Q: What does Boltzmann equation in PET-OMat, on a structure that the potential relaxed and DFT didn't give for BaCr2Si2O7 (space group Pnma) (temperature: 600)?
A: The mean phonon thermal conductivity κ<sub>ph</sub> at 600 K from the Peierls-Boltzmann equation with a learned interatomic potential is 1.38 W/m·K, the lattice contribution to the thermal conductivity at 600 K, maximum over all directions (Boltzmann transport, machine-learnt potential) is 1.77 W/m·K, the phonon thermal conductivity κ<sub>ph</sub> in the direction where it is lowest, from the Boltzmann equation with an ML potential at 600 K is 0.96 W/m·K, the ratio of largest to smallest principal lattice thermal conductivity at 600 K from the phonon Boltzmann equation with a machine-learnt potential is 1.83, the orientation-averaged phonon thermal conductivity at 600 K excluding phonon-isotope scattering (BTE with MLIP force constants) is 1.39 W/m·K and the mode-averaged relative phonon linewidth ⟨Γ/ω⟩ (MLFF + BTE, 600 K) is 4.40 %.

Q: What does Boltzmann equation in PET-OMat, on a structure that the potential relaxed and DFT didn't give for CrFe<sub>3</sub>Si<sub>4</sub> (space group R3) (temperature: 600) (remark: without scattering by electrons or spins; metallic, and in good metals electrons carry most of the heat; the lattice part leaves out scattering by electrons, so may be too high)?
A: The mean phonon thermal conductivity κ<sub>ph</sub> at 600 K from the Peierls-Boltzmann equation with a learned interatomic potential is 6.26 W/m·K, the lattice contribution to the thermal conductivity at 600 K, maximum over all directions (Boltzmann transport, machine-learnt potential) is 6.32 W/m·K, the phonon thermal conductivity κ<sub>ph</sub> in the direction where it is lowest, from the Boltzmann equation with an ML potential at 600 K is 6.23 W/m·K, the ratio of largest to smallest principal lattice thermal conductivity at 600 K from the phonon Boltzmann equation with a machine-learnt potential is 1.01, the orientation-averaged phonon thermal conductivity at 600 K excluding phonon-isotope scattering (BTE with MLIP force constants) is 6.29 W/m·K and the κ<sub>L</sub> along a at 600 K (MLIP, BTE) is 6.23 W/m·K.

Task: estimate the Boltzmann equation in PET-MAD, on a structure that the potential relaxed and DFT didn't result for SiO2 (space group I-42d) (temperature: 600).
Answer: mean phonon thermal conductivity κ<sub>ph</sub> at 600 K from the Peierls-Boltzmann equation with a learned interatomic potential 6.18 W/m·K, lattice contribution to the thermal conductivity at 600 K, maximum over all directions (Boltzmann transport, machine-learnt potential) 6.49 W/m·K, phonon thermal conductivity κ<sub>ph</sub> in the direction where it is lowest, from the Boltzmann equation with an ML potential at 600 K 5.57 W/m·K, ratio of largest to smallest principal lattice thermal conductivity at 600 K from the phonon Boltzmann equation with a machine-learnt potential 1.16, orientation-averaged phonon thermal conductivity at 600 K excluding phonon-isotope scattering (BTE with MLIP force constants) 6.19 W/m·K and mode-averaged relative phonon linewidth ⟨Γ/ω⟩ (MLFF + BTE, 600 K) 4.60 %